Computed values

ωB97M-V//PBE0-D3(BJ) run on gas-phase reaction Ti(NiPr2)(OMe)3 → Ti(NHiPr)(OMe)3 + propene (remark: not checked against measurements) finished: ΔH^‡(298 K), single step = 281.7 kJ mol⁻¹, GTS − G_reactants at 298 K and 1 bar, single step = 285 kJ mol⁻¹, GTS − G_reactants at 500 K and 1 bar, single step = 287 kJ mol⁻¹, GTS − G_reactants at 700 K and 1 bar, single step = 288 kJ mol⁻¹
ωB97M-V//ωB97X-D3(BJ) run on the gas-phase silylation SiHCl3 + SiHCl3 → Si2Cl6 + H2 (remark: not checked against measurements) finished: Δ‡H at 298 K (singlet PES, referenced to separated reactants) = 298.0 kJ mol⁻¹
CCSD(T)//PBE0-D3(BJ) run on gas-phase reaction Sb(OiPr)3 + NH3 → Sb(NH2)(OiPr)2 + iPrOH (remark: not checked against measurements; the barrier from the reactants' complex may be much higher) finished: single-step enthalpy barrier at 298 K from separated reactants = 60.8 kJ mol⁻¹
r2SCAN-D4//ωB97X-D3(BJ) run on exchange reaction SiCl(CH3)3(g) + BH3(g) → SiHCl(CH3)2(g) + BH2CH3(g) (remark: not checked against measurements) finished: Δ‡H at 298 K (singlet PES, referenced to separated reactants) = 34.3 kJ mol⁻¹